Computed values

- an O vacancy near the interface of SiO2 on 4H-SiC(11-20), 4.0 Å into the amorphous SiO2 from interface 2, at a site bonded to 2 Si: HSE (remark: one site in one model; shallow levels aren't counted) favored charge state with the Fermi energy at the 4H-SiC VBM 2 e, stable charge state for E_F at the 4H-SiC conduction band minimum 0.00 e